HSE06 on r2SCAN geometries gives an O atom (bonded to 4 In; 2.79 Å from the defect) at interstitial H (charge -1; as H on metal; nearest metals Zn at 1.8 Å, In at 1.8 Å, In at 2.6 Å, In at 3.2 Å and Ga at 3.3 Å) in amorphous InGaZnO<sub>4</sub> (remark: such values missed their lab check; a learned potential made the glass; usually not the lowest form at this charge; includes a lasting rearrangement of the glass) a quadrupole coupling C_Q of ¹⁷O of 3.25 MHz. ωB97M-V//ωB97X-D3(BJ) predicts that gaseous AlCl3(NHMe2) (name: trichloro(dimethylamine)aluminium) has a change in the cation's energy on relaxing from the neutral's geometry (the cation is in loosely held pieces) of -1.03 eV. transition-state theory on ωB97M-V//r2SCAN+rVV10 predicts that the reaction [C2H3O2]* + Zr(NMe2)4 → NMe2* + [C2H3O2]Zr(NMe2)3 (Zr(NMe2)4 = tetrakis(dimethylamido)zirconium) at a full inhibitor layer of acetic acid (bound by AcOH + OH* → C2H3O2* + H2O; 3.4 per nm²) on OH-terminated amorphous SiO<sub>2</sub> (4.1 OH nm⁻²) (in-plane cell area 1.45 nm², pressure of the gas 10 Pa) (remark: not checked against measurements; one patch of a glass that a learned potential made; the slab has a lower form; with estimated vibrations) has a Arrhenius activation energy of desorption of the gaseous product (250 °C) of 0.98 eV and a log10 of the rate constant of desorption of the gaseous product in s⁻¹ (250 °C) of 11.7. rev-vdW-DF2 gives cyclo[CCHCHCHCH](ads) on W(110) a shortest bond from adsorbate C to surface W of 2.17 Å, a longest C-C bond length within the adsorbate of 1.45 Å and a longest C-H bond length within the adsorbate of 1.12 Å. HSE06 predicts that an interstitial C atom (C<sub>i</sub>) in m-hafnium dioxide (charge -1, spin 1/2, about C1 symmetry, nucleus: Hf with 7 O at 2.04 to 2.28 Å and 1 C at 2.51 Å, 2.51 Å from the atom with the most spin) (remark: this charge is never the stable one; the isotropic part lacks core polarization) has a principal ¹⁷⁷Hf hyperfine value (smallest in size) of -8.55 MHz, a principal ¹⁷⁷Hf hyperfine value (middle in size) of -16.3 MHz and a principal ¹⁷⁷Hf hyperfine value (largest in size) of -17.7 MHz. r2SCAN predicts that W interstitial at the 30° Shockley partial dislocation in silicon (Si) in Fd-3m (Burgers vector 1/6⟨112⟩, line along ⟨110⟩, glide plane (111), core structure: glide set, with its core atoms paired along the line, one defect per 15.4 Å of line) has a distance from W to its nearest atom (in the bulk, charge 0) of 2.44 Å, a Löwdin charge of W (in the bulk, charge 0) of 0.04 e and a relaxation volume (in the bulk, charge 0) of 2.5 Å³. r2SCAN+rVV10 gives the reaction Ru(tmm)(CO)3 → C7H5O3Ru* + H* (by C-H scission; Ru(tmm)(CO)3 = tricarbonyl(trimethylenemethane)ruthenium) at a full inhibitor layer of 3-hexyne (bound by hexyne → C6H9* + ½ H2; 3.3 per nm²), less one molecule per cell, on Mo(110) (clean surface) (slab cell with a surface area of 1.54 nm²) (remark: not checked against measurements; an unconfirmed saddle) a transition-state energy (relative to the separated reactants) of -0.21 eV, an activation barrier (from the adsorbed state) of 1.53 eV and a shift of the transition-state energy by the inhibitor (inhibited less uninhibited surface, each at its best site) of 4.97 eV. r2SCAN+rVV10 predicts that WCl<sub>6</sub> adsorbed on the clean Ru(0001) surface (undissociated, 0.99 molecules/nm²) (remark: at best metastable, as a reacted form is lower in r2SCAN+rVV10) has a shortest bond from adsorbate W to surface Ru of 3.00 Å, a shortest bond from adsorbate Cl to surface Ru of 2.37 Å and a largest change in W-Cl bond length on adsorption of 0.205 Å. r2SCAN predicts that Al substituting for Ni at the (110) twin boundary in MnP-type NiSi (1.47 solute atoms per nm²) has a shortest Al-Si distance of 2.47 Å, a shortest Al-Ni distance of 2.56 Å, a Bader charge of the Al solute of 2.07 e and an expansion normal to the boundary, relative to the clean one of 0.07 Å. harmonic transition-state theory on rev-vdW-DF2 gives the reaction TiCpCl2* → TiCpCl* + Cl* on Si-terminated C49-TiSi2(021) (axes a < c < b) (remark: this method missed its lab check on barriers; the surface itself rearranges; a much lower path may exist) a log10 of the forward rate constant in s⁻¹ (200 °C) of 2.2, a log10 of the forward rate constant in s⁻¹ (300 °C) of 4.1, a log10 of the forward rate constant in s⁻¹ (400 °C) of 5.5 and a log10 of the backward rate constant in s⁻¹ (300 °C, per site at unit coverages) of 3.3. transition-state theory with Eckart tunneling on ωB97M-V//ωB97X-D3(BJ) predicts that the gas-phase addition reaction of OsO<sub>4</sub> with SiH<sub>4</sub> giving OsO<sub>2</sub>(SiH<sub>3</sub>O)(OH) (remark: not checked against measurements; may be far slower at low pressure) has a log10 of the rate constant in cm³ molecule⁻¹ s⁻¹ (100 °C, high-pressure limit) of -22.9, a log10 of the rate constant in cm³ molecule⁻¹ s⁻¹ (200 °C, high-pressure limit) of -20.7, a log10 of the rate constant in cm³ molecule⁻¹ s⁻¹ (300 °C, high-pressure limit) of -19.2 and a log10 of the rate constant in cm³ molecule⁻¹ s⁻¹ (400 °C, high-pressure limit) of -18.1. B2GP-PLYP-D3(BJ)//ωB97X-D3(BJ) predicts that the gas-phase DI channel e⁻ + TaCl<sub>3</sub>(NH<sub>2</sub>) → 2e⁻ + TaCl<sub>2</sub>(NH<sub>2</sub>)⁺ + Cl (remark: not checked against measurements) has a thermochemical threshold energy at 0 K of 11.34 eV. DLPNO-CCSD(T)/CBS//B3LYP-D4 plus ωB97M-V/SMD solvation predicts that Si–Si bond oxidation in Si(SiH<sub>3</sub>)F<sub>2</sub>-SiH<sub>3</sub> (Si cluster model) by aqueous HO<sub>2</sub>⁻ (stepwise oxidation mechanism, 3 additional explicit waters, etchant concentration 1 mol/L) (remark: this method missed its lab check) has a Gibbs energy of the reactant complex relative to the separated reactants (25 °C) of 26.8 kJ/mol, a Gibbs energy of the first intermediate relative to the separated reactants (adduct, 25 °C) of 14.3 kJ/mol, a Gibbs energy of the second transition state relative to the separated reactants (Si-O forms and Si-O breaks, 25 °C) of 19.0 kJ/mol, a Gibbs energy of the second intermediate relative to the separated reactants (with the bond whole, 25 °C) of 14.9 kJ/mol, a Gibbs energy of the third transition state relative to the separated reactants (Si-O forms and Si-O breaks, 25 °C) of 23.1 kJ/mol and a Gibbs energy of the third intermediate relative to the separated reactants (adduct, 25 °C) of -42.3 kJ/mol. HSE06 on r2SCAN geometries predicts that Ga-site-doped GaN (P63mc, [Ge]/([Ge]+[Ga]) = 2.78%, N_Ge = 1.2×10²¹ cm⁻³) (regularly spaced neutral dopants, constrained to the pristine r2SCAN cell, no SO coupling) (remark: not checked against measurements) has a number of free electrons per dopant of 1 and a calculated band gap of the undoped host of 3.199 eV. HISS + one-dimensional multiphonon theory with HSE06 coupling gives Sc on Ga's site next to a vacancy of N in wurtzite GaN in P63mc (net spin 0 μB at charge +3 and 1 μB at charge +2, in a metastable form at charge +2) (remark: the pair isn't bound at some charges; one vibration describes it poorly; other routes probably dominate; the repulsion is overstated; such values missed their lab check badly, and real capture can be far faster) a direct multiphonon capture cross-section at 300 K (hole capture at charge +2) of 1.7e-21 cm². transition-state theory on r2SCAN+rVV10 gives an individual Rh atom on the (100) surface of Cu (remark: this method missed its lab check on barriers; the prefactor is assumed, and may be tenfold off) a rate per path of exchange with a surface atom (25 °C) of 0.11 s⁻¹, a rate per path of exchange with a surface atom (100 °C) of 58 s⁻¹, a rate per path of exchange with a surface atom (250 °C) of 75000 s⁻¹ and a rate per path of exchange with a surface atom (400 °C) of 4e+06 s⁻¹. ωB97M-V/SMD//B3LYP-D4 predicts that H<sub>3</sub>O⁺-assisted cleavage of the Si–O bond by H<sub>3</sub>PO<sub>4</sub> in water for the SiF<sub>3</sub>-OSi(OH)<sub>3</sub> cluster model of SiO<sub>2</sub> (3 further explicit waters, etchant at 1 mol/L, its parts already together, a second alternative to the lowest path found, associative path) (remark: this method missed its lab check) has a Gibbs energy barrier at 25 °C (largest rise from the reactants or any minimum reached first) of 57.4 kJ/mol.